Formula	Theory	Nearest surface Al distance from adsorbate Ru [Å]	Shortest Ru(adsorbate)–Ru(surface) bond length [Å]
Ru atom adsorbed on the Al-terminated RuAl(100) surface	rev-vdW-DF2	2.46	2.99